| Formula | Space group | System | Functional | Remark | Result |
|---|---|---|---|---|---|
| Si–Si bond cleavage by water in the Si cluster model Si(SiH3)(OH)2-SiH3 in the aqueous phase | - | model with 6 extra explicit waters, reacting associatively in pure water | B3LYP-D4/C-PCM | this method missed its lab check | ΔG(lower → upper point) at T = 25 °C using the barrier-determining pair from ωB97M-V 89.3 kJ mol⁻¹ |
| amorphous In-Ga mixed oxide with a molar In-to-Ga ratio of 1:5 | - | O atom (bonded to 2 In and 1 Ga; 2.59 Å from the defect) at an O vacancy holding one H (charge -1; as H on metal; the missing O was bonded to 1 In and 2 Ga; nearest metals Ga at 1.3 Å, Ga at 2.0 Å, In at 2.2 Å, Ga at 3.5 Å and Ga at 3.6 Å) | LAK on r2SCAN geometries | such values missed their lab check; a learned potential made the glass; metals trap two of the electrons, and in HSE06 such forms are almost never as stable as charge +1 | nuclear quadrupole coupling constant C_Q of ¹⁷O 4.87 MHz |
| amorphous indium gallium zinc oxide with an atomic ratio of In:Ga:Zn = 3:2:1 | - | O atom (bonded to 3 In and 1 Zn; 3.00 Å from the defect) at an O vacancy holding one H (charge -1; as H on metal; the missing O was bonded to 2 In, 1 Ga and 1 Zn; nearest metals Ga at 1.6 Å, In at 2.1 Å, In at 2.2 Å, Zn at 2.9 Å and Zn at 3.0 Å) | HSE06 on r2SCAN geometries | such values missed their lab check; a learned potential made the glass; it may ionize in a larger cell; metals trap two of the electrons, and in HSE06 such forms are almost never as stable as charge +1; the sign means little, as η is near 1 | nuclear quadrupole coupling constant C_Q of ¹⁷O 2.83 MHz |
| NbSi2 | P6222 | Na on Nb's site, rich limits set by the pure elements or spontaneous vacancies, ignoring other compounds | PBEsol on r2SCAN geometries | not checked against measurements | Na impurity formation energy in the Nb-rich limit, referenced to bulk Na 4.17 eV; Na impurity formation energy in the Si-rich limit, referenced to bulk Na 2.19 eV |
| otherwise chlorine-terminated Si(001)-2×1 surface | - | reaction I* + H* → HI(g) (recombinative desorption) at the two atoms of one dimer (Si-I and Si-H), cell area 2.36 nm² | transition-state theory on HSE06-D3(BJ)//r2SCAN+rVV10 with a ωB97M-V cluster correction | r2SCAN+rVV10 missed its lab check on barriers; the products lie above the transition state; the saddle may be that of another motion | base-10 logarithm of the rate constant in s⁻¹ for crossing the activation barrier at 400 °C -4.4; base-10 logarithm of the rate constant in s⁻¹ for crossing the activation barrier at 600 °C -0.2; base-10 logarithm of the rate constant in s⁻¹ for crossing the activation barrier at 800 °C 2.5; base-10 logarithm of the rate constant in s⁻¹ for crossing the activation barrier at 1000 °C 4.3 |
| SiF* dissociation into F* and Si* on the Si-terminated HfSi (210) slab, axes labelled so that b < c < a | - | - | rev-vdW-DF2 | not checked against measurements | reaction energy with each species adsorbed separately -0.62 eV |
| vacant O site near the boundary between HfO2 and GaN(0001) | - | interface 1, GaN (0001) (Ga face)/amorphous HfO2, d = 0.8 Å into the HfO2, site bonded to 1 Ga + 2 Hf atoms | DFT-r2SCAN | one site in one model; includes a wider rearrangement of the stack; not converged with the cell's size; a lower structure may be missing; the same calculation in HSE06 missed its lab check | effective correlation energy U_eff at charge state +1 0.10 eV |
| single adatom of Au at a step of type A (square microfacet) on Mg(0001) | - | - | DFT-PBEsol | the same calculation in r2SCAN+rVV10 missed its lab check on barriers; the adatom is metastable, as it's lower once it enters or rearranges the surface | upper-terrace surface diffusion activation energy, hop mechanism 0.032 eV; step-edge diffusion barrier (hopping along the step's foot) 0.553 eV; descent saddle-point energy for the hop mechanism, relative to the upper-edge adsorption site 0.343 eV; saddle-point energy for hopping down the step relative to the terrace-diffusion saddle point 0.236 eV; step-down diffusion barrier via atomic exchange, relative to the upper-edge site 0.002 eV; EES (exchange), descent saddle relative to terrace saddle -0.105 eV |
| amorphous In-Zn mixed oxide with a molar In-to-Zn ratio of 2:1 | - | In atom (bonded to 6 O at 2.12 to 2.33 Å), quenched sample no. 5, free of defects | r2SCAN with semicore states | such values missed their lab check, which had only other elements; a learned potential made the glass | ¹¹⁵In nuclear quadrupole coupling constant (C_Q) -167 MHz |
| N on C's site with added H near the interface of nitrided SiO2 on the polar faces of 4H-SiC | - | d = 1.4 Å into 4H-SiC, interface 1, 4H-SiC (0001) (Si face)/nitrided SiO2 | DFT-HSE06 | one site in one model | net spin magnetic moment in charge state -1 1 Bohr magnetons; maximum on-site spin moment from Hirshfeld partitioning, on Si, charge state -1 0.38 Bohr magnetons |
| α-Al2O3 | R-3c | C on Al's site next to Zn on Al's site, in its lowest form at each charge | DD-r2SCAN | the supercell may bias an open shell's anisotropy; not checked against measurements | strain derivative of the defect formation energy, dE_f/dε, for biaxial tension in the (001) plane, q = +1, EF at the VBM 3 meV/%; strain derivative of the defect formation energy for uniaxial stress along [100] (tensile strain positive), charge state +1, EF at the VBM, minimum over defect orientations -14 meV/%; max. dE_f/dε over orientations (uniaxial stress ∥ [100], tensile ε > 0, q = +1, EF = E_VBM) 11 meV/% |
| amorphous indium gallium zinc oxide with an atomic ratio of In:Ga:Zn = 2:3:1 | - | Zn atom (bonded to 4 O; 3.42 Å from the defect) at an O vacancy with one H 2.5 Å away (charge -1; as H on metal; the missing O was bonded to 2 Ga and 1 Zn; the metals nearest to the vacant site are Ga at 1.4 Å, Zn at 1.6 Å, Ga at 2.9 Å, Ga at 3.4 Å and Zn at 3.4 Å) | LAK on r2SCAN geometries | such values missed their lab check; a learned potential made the glass; metals trap two of the electrons, and in HSE06 such forms are almost never as stable as charge +1 | electric quadrupole interaction constant C_Q(⁶⁷Zn) 17.2 MHz |
| antipolar Pbca-HfO2 with 6.25% of the host cations replaced by magnesium and 6.25% by tungsten | - | fully relaxed, single Hf28Mg2W2O64 SQS | r2SCAN+rVV10 | - | ECN(O) 3.4; mean bond distance of O to its bonded neighbours 2.113 Å |
| α-cristobalite SiO2(101) with a single-silanol density of 4.9 nm⁻² | - | band of the Si-O stretch of OH bonded to Si (mixed with the bend of OH bonded to Si; motion of the slab's own bonds; 6 modes per cell) at the reacting site after the step O-SiMe3* + [AlMe2(OiPr)]2 → O-Al2Me3(OiPr)2* + SiMe4 (earlier: SiMe3(NMe2) binds at O-H and loses NMe2 as HNMe2), 1.6 nm² surface cell | r2SCAN+rVV10 | the product may have lower forms | ⟨d⟩ of the stretching bonds 1.627 Å; Cartesian force constant of the bonded pair projected onto the bond axis 26.7 eV/Å²; share of the assigned vibration in the band 45 % |
| reaction Ti(N(CH3)2)2Cl2* → Ti(CH3NCH2)(N(CH3)2)Cl2* + H* on Al-terminated γ-TiAl(110) precovered with 5.8 C2H5 per nm² | - | supercell area of 1.37 nm² | RPBE//rev-vdW-DF2 | the surface itself rearranges; may include a further rebuilding of the surface | ETS relative to the gas-phase reactant 3.01 eV |
| amorphous indium gallium zinc oxide with an atomic ratio of In:Ga:Zn = 1:4:1 | - | Ga atom (bonded to 4 O; 3.64 Å from the defect) at an O vacancy (charge 0; the missing O was bonded to 1 In, 1 Ga and 2 Zn; nearest metals Zn at 1.7 Å, In at 1.7 Å, Zn at 1.8 Å, Ga at 2.4 Å and Ga at 3.6 Å) | LAK on r2SCAN geometries | such values missed their lab check; a learned potential made the glass | ⁷¹Ga quadrupole coupling constant (C_Q) 11.4 MHz |